DFT results

Measurements on bulk BN (cubic, F-43m) find a band gap of 6.4 eV. We ran HSE06@PBE on the (110) surface of BN [F-43m] (3.8 Å film) and found that its calculated electronic band gap is 1.93 eV.

We ran HSE06@PBE on a (11-20)-oriented surface of CdZnS2 (cadmium zinc sulfide) [R3m, #160] (slab thickness = 4.0 Å) and found that its calculated electronic band gap is 3.39 eV.

In the lab, Si (diamond structure, Fd-3m) shows a band gap of 1.1 eV (0 K). We ran LDA on beta-tin Si and found that its calculated electronic band gap is 0.00 eV.

We ran HSE06@PBE on CuAu-ordered AlGaN2 and found that its calculated electronic band gap is 4.18 eV.

When InGaAsP [P3m1, #156] is calculated with PBE0@PBE, the calculated electronic band gap is 1.36 eV.

Measurements on bulk HfO2 (monoclinic, P21/c) find a band gap of 5.8 eV. We ran HSE06@PBE on a (010)-oriented surface of monoclinic HfO2 (slab thickness = 5.2 Å) and found that its calculated electronic band gap is 3.46 eV.

We ran vdW-DF2 on a (11-20)-oriented surface of Ga2NP [P3m1, #156] (slab thickness = 5.3 Å) and found that its calculated electronic band gap is 0.88 eV.

We ran PBE+SOC on a (001) thin film of ZrO2 (zirconium oxide) (thickness ≈ 8 Å) and found that its calculated electronic band gap is 3.88 eV.

We ran HSE06 on Al4PAs2Sb [Cm, #8] and found that its calculated electronic band gap is 1.56 eV.

When NiAs-type CrSe [P63/mmc] is calculated with GGA-PBE (remark: not the ground state), the calculated electronic band gap is 0.00 eV.

When Y4Bi3Sb [Pm-3m] is calculated with AM05, the calculated electronic band gap is 0.00 eV.

As measured, bulk ZnSe0.5Te0.5 (alloy, F-43m) has a band gap of 2.3 eV. We ran HSE06@PBE on the (11-20) surface of Zn2SeTe [R3m] (4.2 Å film) and found that its calculated electronic band gap is 3.21 eV.

When a (001) thin film of AuNiSn intermetallic (thickness ~12 Å, Sb replacing the outermost Sn atoms) is calculated with GGA-PBEsol, the calculated electronic band gap is 0.00 eV.

We ran PBE0 on In4SbP3 [P-43m, #215] and found that its calculated electronic band gap is 1.43 eV.

We ran GGA-PBE on a (11-20) film of In2SbBi (about 7 Å thick ({110} on the underlying cubic axes), with As for the outermost Bi) and found that its calculated electronic band gap is 0.38 eV.

We ran PBE0@PBE on CdHgSb2S4Cl2 [Pmn21] and found that its calculated electronic band gap is 2.96 eV.